Computed values

At the r²SCAN level, HfAgZn intermetallic (P4/nmm) shows an average DOS within approximately ±0.4 eV of the Fermi level of 0.507 states/eV per atom.
At the HSE12 level, a neutral silicon vacancy in a sheet of silicon ditelluride (cell size N_atoms = 24) shows a calculated maximum gap around the Fermi energy of 2.178 eV and a calculated highest occupied to lowest unoccupied eigenvalue gap of 2.178 eV.
At the HSE level, a palladium atom occupying a gallium lattice site (site 1 of 2) in CaGa4O7 (calcium gallium oxide) (C2/c) (6.25% Pd doping) shows a calculated maximum gap around the Fermi energy of 2.615 eV, a calculated highest occupied to lowest unoccupied eigenvalue gap of 2.615 eV, a M_tot per cell of 1 μB and a largest single-site spin moment (m_max) of 0.541 μB.
At the DFT-LDA level, an iridium atom occupying a tantalum lattice site (6-fold site) in Ta3B2 (tantalum boride) (P4/mbm) (1 in every 18 substituted) shows an average DOS within approximately ±0.4 eV of the Fermi level of 0.298 states/eV per atom.
At the TPSS level, a free-standing 2D crystal of germanium selenide (R-3m) (N = 2 layers) (remark: doubtful) shows a me* of 0.14 m_e.
According to r²SCAN, a neutral arsenic vacancy (site 3 of 4) in InAl5As6 (indium aluminum arsenide) (R3) (cell size N_atoms = 24) (remark: doubtful) has a M_tot per cell of 1.017 μB.
According to GGA-PBEsol, an oxygen atom occupying a chlorine lattice site (4-fold site) in potassium cadmium trichloride (Imma) (1 in every 18 substituted) (remark: doubtful) has a calculated maximum gap around the Fermi energy of 1.758 eV.
According to HSE, a (11-20)-oriented surface of Ga4AlPSb4 (R3m) (4.2 Å thick) has an electron affinity of 3.6 eV.
According to GGA-PBEsol, GaPOS3 (P1) has a G_Hill of 18.40 GPa, an E_VRH of 44.51 GPa and a ν_VRH of 0.210.
According to r²SCAN, the (10-10) surface of Pb2Sn2S3Se (R-3m) (3.6 Å film) has an average nearest-neighbor distance ⟨dNN⟩ of 2.631 Å, a film thickness (nucleus to nucleus) of 2.969 Å and a minimum nearest-neighbour distance of 2.451 Å.
According to r²SCAN, a neutral Pt vacancy (5-fold site) in La2Pt3SnSi4 (P-4m2) (30-atom cell) has an avg. 1NN radial relaxation around the defect (+ outward, − inward) of -0.438 Å and a greatest distance moved by any host atom of 2.326 Å.
At the r²SCAN level, Ti6Bi2N (titanium bismuth nitride) (P-3m1) shows an a of 5.974 Å and a c-axis length of 4.878 Å.
According to r²SCAN, a neutral phosphorus vacancy (4-fold site) in Ca2MgPt7P3 (calcium magnesium platinum phosphide) (I-4m2) (cell size N_atoms = 26) has an avg. 1NN radial relaxation around the defect (+ outward, − inward) of -0.135 Å and a greatest distance moved by any host atom of 0.143 Å.
At the AM05 level, the (11-20) surface of LiReO3 (R3c) (10.1 Å film) (remark: doubtful: it includes the strain energy of another functional's geometry) shows a surface energy γ of 1.3 J/m2.
At the DFT-LDA level, a mercury atom occupying an aluminum lattice site in aluminum oxide (Pbcn) (1 in every 16 substituted) shows a M_tot per cell of 1 μB and a largest single-site spin moment (m_max) of 0.223 μB.
According to r²SCAN, La2Y4Sn3O2 (I4/mmm) has a calculated E_gap of 0.0 eV.